- Mg2Pb3S5 (space group R-3m), -2% uniaxial strain along [1-100]: rev-vdW-DF2 (remark: doubtful: the gap is so narrow that the bands may be crossed or inverted) calculated band gap 0.13 eV
- MgCdZn$_3$O$_5$ (space group No. 44): HISS mean atomic volume 12.5 Å³/atom